Computed values

formula, space group, case, theory, remark, result
ZrC, Fm-3m, In migration by the interstitial mechanism, PBEsol on r2SCAN geometries, not checked against measurements, "barrier to long-range 3D migration 3.68 eV; dissolution energy of In at the rate-limiting saddle point (reference: bulk indium) 11.71 eV; relative energy of the true interstitial configuration, referenced to the most stable configuration with the atom on a host site 2.29 eV; direct interstitial hopping barrier (no intermediate substitutional configuration) 1.39 eV"
the reaction Ru(dmbd)(CO)3* → Ru(CO)3* + dmbd* on Ru(0001) precovered with 7.5 CO per nm², -, "1.59 nm² cell, dmbd: 2,3-dimethylbutadiene", optB88-vdW//rev-vdW-DF2, the same calculation in rev-vdW-DF2 missed its lab check on clean surfaces' barriers; DFT didn't follow the whole path; an earlier saddle may be higher, "forward barrier E_a,fwd, referenced to the adsorbed reactant 2.45 eV; energy of the activated complex relative to the reactant in the gas phase -0.65 eV"
Zn on Si's site near the interface of amorphous SiO2 on amorphous InGaZnO4, -, "0.8 Å into the amorphous SiO2 from interface 2, at a site bonded to 4 O", r²SCAN, one site in one model; includes a wider rearrangement of the stack; involves a charge at which the stack's own anions bond to each other; not converged with the cell's size; the same calculation in HSE06 missed its lab check, defect effective U parameter centered on charge state -1 0.29 eV
RuO₄(ads) → RuO₃(ads) + O(ads) over Cl-precovered (6.2 per nm²) Ru/Si-terminated RuSi(110) of the CsCl type, -, 0.97 nm² surface supercell, rev-vdW-DF2, "this method missed its lab check on clean surfaces' barriers; the surface itself rearranges; the layer rearranges into a higher form than its reference, and a lower one may exist; the saddle has no imaginary mode on a rigid slab; the search may have missed a lower arrangement of the layer", "forward barrier E_a,fwd, referenced to the adsorbed reactant 0.19 eV"
"surface reaction CH₂C(CH₂)NCHCHN_ads → CH₂C(CH₂)N_ads + CHCHN_ads on NiAl(100), Al termination", -, -, RPBE//rev-vdW-DF2, -, "forward barrier E_a,fwd, referenced to the adsorbed reactant 1.26 eV"
heavily Cd-doped InAlP₂ (P-4m2) with 3.12% substitution on the Al sublattice (3.4×10²⁰ cm⁻³), -, "long-range-ordered alloy, regularly spaced neutral dopants, constrained to the pristine r2SCAN cell, no SO coupling", TASK on r2SCAN geometries, not checked against measurements, "dopant scattering strength for holes 0.17 eV from the band edge at scattering vector 0.48 Å⁻¹, as rms matrix element times cell volume 180 eV Å³"
m-HfO₂ (space group P21/c) with substitutional Gd at 12.5% of cation sites and F at 6.25% of anion sites, -, "stress-free, Hf₂₈Gd₄O₆₀F₄ SQS supercell, one configuration", HSE06 on r2SCAN+rVV10 geometries, not checked against measurements, "energy difference from the polar Pca2_1 phase, E − E(Pca2_1) -57.0 meV per formula unit"
4H-SiC (P63mc) with V on 2.78% of the C sites (1.3×10²¹ cm⁻³), -, "periodic array of neutral dopants, site beside 4 Si (hexagonal), at the undoped r2SCAN lattice, site symmetry m, no spin-orbit coupling", HSE06 on r2SCAN geometries, "not checked against measurements; another form is close in energy, and other methods may prefer it", V-projected weight of the conduction-band edge 7.8 %; conduction band edge spin splitting (minority minus majority) 0.018 eV
clean α-Al₂O₃(0001), -, "C atom (bonded to 3 H and N; one of 4 alike) of intact adsorbed Hf(NEtMe)4, 0.73 nm⁻² coverage", r2SCAN ΔSCF on r2SCAN+rVV10 geometries, not checked against measurements, "core-level C 1s binding-energy shift relative to C bonded to 3 H and N in gaseous Hf(NEtMe)4, a mean over 4 such atoms -0.44 eV; initial-state C 1s binding energy shift vs. C bonded to 3 H and N in gas-phase Hf(NEtMe)4, mean of 4 such atoms 0.37 eV; relaxation part of the C 1s core-level binding-energy shift relative to C with 3 H and N neighbors in isolated gas-phase tetrakis(ethylmethylamino)hafnium, averaged over 4 such atoms -0.81 eV"
Ru2Al3, I4/mmm, "free-standing 1.86 nm thick (101) film, 31 atomic layers, both faces Al-terminated and cut 0.58 Å above the next Al layer", RPBE on rescaled r2SCAN geometries, this method missed its lab check on elements' work functions, workfunction ϕ 3.92 eV
heavily doped InGaZnO₄ (R3m) in which 1.4×10²¹ selenium atoms per cm³ replace 11.1% of the gallium atoms, -, "layered Ga/Zn ordering, periodically repeated neutral impurities of C_s symmetry, r2SCAN lattice of the pure host crystal, spin-orbit coupling not included", LAK on r2SCAN geometries, "not checked against measurements; another form is close in energy, and other methods may prefer it", "calculated Se p in-gap level position (minority spin, mean) relative to the valence band maximum 2.26 eV; calculated minimum energy of the minority-spin Se p impurity band in the band gap, measured from the valence-band edge 2.20 eV; calculated upper edge of the minority-spin Se p in-gap level relative to the VBM 2.28 eV; minority-spin in-gap Se p level occupation 0.0 %; share on Se of the minority-spin Se p level in the gap 52 %"
near-interface As_In in a HfO₂/InAs(001) stack with an In-terminated InAs surface, -, "3.5 Å into the InAs from interface 2, the lower cation-terminated (001) face of InAs against HfO2, at a site bonded to 4 As", TASK, one site in one model; the same calculation in HSE06 missed its lab check, defect effective U parameter centered on charge state +1 0.25 eV
SiH₂I on Si-terminated C54 TiSi₂(111) with preadsorbed CH₃ (10.3 nm⁻²), -, 1.36 nm² surface supercell, rev-vdW-DF2, the surface itself rearranges; the layer has a lower arrangement that the search missed; may include a further rebuilding of the surface, net adsorbate charge (Bader partitioning of the electron density) -0.26 e; highest harmonic wavenumber of the adsorbate 2135 1/cm
one palladium atom adsorbed on a 1T-phase ZrS₂ monolayer, -, -, r2SCAN+rVV10, -, adatom–S bond length (shortest) at the lowest-barrier diffusion transition state 2.29 Å; h_TS of the easiest hop (zero at the clean surface's outermost atom) 1.07 Å; Bader charge at the transition state for the most favourable hop 0.10 e; absolute Hirshfeld spin moment of the adatom at the saddle point of the easiest hop 0.00 μ_B
Ti on W's site in amorphous W50Si20N30, -, mean over sites, r²SCAN, a learned potential made the glass, Bader charge of Ti 1.54 e; volume assigned to titanium by Bader partitioning of the charge density 9.2 Å³; on-site magnetic moment of Ti 0 μ_B; shortest Ti–X distance (X = any atom) 1.98 Å
O at the Σ19 (116)[1-10] symmetric tilt grain boundary in bcc W, -, one segregated atom for every 0.62 nm² of boundary, RPBE, the same calculation in r2SCAN missed its lab check, impurity segregation energy at the preferred site with respect to an interstitial position in bulk W (negative = exothermic) -3.33 eV
reaction Ta((CH3)3CN)(HN(CH3)2)(NH2)* → Ta((CH3)3CN)(NH2)* + HN(CH3)2* on N-terminated ε-TaN(10-11), -, -, RPBE//rev-vdW-DF2, this method puts whole depositions too far uphill, ΔE_r (each adsorbed species calculated separately) -0.63 eV
pristine amorphous InGaZnO₄ surface, -, "one impact of a neutral 25 eV Ar atom, 0° off-normal, 0 K slab, initial line of flight 0.86 Å from O (z = 2.0 Å) and 1.02 Å from Zn (z = 2.0 Å), depth z positive into the slab from the outermost host atom", r2SCAN molecular dynamics, "one trajectory, not a mean; a learned potential made the glass", nearest-neighbor distance of the projectile at t = 70.7 fs 2.72 Å; nearest-neighbor distance of the projectile at t = 88.7 fs 2.90 Å; nearest-neighbor distance of the projectile at t = 106.7 fs 3.10 Å; nearest-neighbor distance of the projectile at t = 124.7 fs 3.30 Å; nearest-neighbor distance of the projectile at t = 142.5 fs 3.46 Å
Cl transfer to the surface (WCl₅* → WCl₄* + Cl*) on the Si-terminated (112) slab of tetragonal WSi₂ with a preadsorbed H layer of 7.2 atoms nm⁻², -, 1.24 nm² surface supercell, harmonic transition-state theory on r2SCAN+rVV10//rev-vdW-DF2, "the same calculation in rev-vdW-DF2 missed its lab check on clean surfaces' barriers; the surface itself rearranges; the layer rearranges into a higher form than its reference, and a lower one may exist; may be too fast, as any rise to the separated fragments isn't counted", "common logarithm of the reaction probability per surface collision from the gas phase at 300 °C, layer blocking not included 0.0"
cubic Ir, Fm-3m, "foreign Ru atom on the (111) crystal face, surface: vicinal (332) (unreconstructed), step: B (close-packed, triangular microfacet), terrace width: 12.5 Å, line density: 1 Ru/8.1 Å of step, site: substitutional Ru_Ir (top layer, step foot)", PBEsol, -, atomic magnetic moment of ruthenium 0.0 μ_B
rhombohedral AlLaO₃, R-3c, molybdenum in an interstitial position (Moᵢ), DD-RSH-CAM, the guest may have taken a host atom's site, "nearest-neighbour Mo–O distance, charge state +6 1.78 Å; nearest-neighbour Mo–O distance, charge state +5 1.87 Å; nearest-neighbour Mo–O distance, charge state +4 1.94 Å"
a single Bi adatom on monolayer WS2, -, -, r2SCAN+rVV10, -, adatom–S bond length (shortest) at the lowest-barrier diffusion transition state 3.56 Å; h_TS of the easiest hop (zero at the clean surface's outermost atom) 3.23 Å; Bader charge at the transition state for the most favourable hop 0.09 e; absolute Hirshfeld spin moment of the adatom at the saddle point of the easiest hop 2.72 μ_B
cubic AlMo₃, Pm-3n, "Cu impurity, element-rich limits at μ_i = μ_i(pure element) or where a vacancy formation energy reaches zero, other compounds neglected", r²SCAN, this method missed its lab check; this route is in doubt, "equilibrium E_a for Mo-vacancy-assisted diffusion from the ground-state site, Mo-rich 7.17 eV; equilibrium activation energy for diffusion by the Mo vacancy mechanism, relative to its most stable site (Al-rich limit) 5.46 eV"
AlN, -, "chromium on the aluminum site (CrAl), charge -2, spin 5/2, about C3v symmetry, nucleus: Al with 4 N at 1.82 to 1.91 Å, 3.16 Å from the atom with the most spin, mean of 3 alike", HSE06, the isotropic part lacks core polarization, isotropic hyperfine parameter a for ²⁷Al 3.07 MHz; b(²⁷Al) = (A_∥ − A_iso)/2 0.52 MHz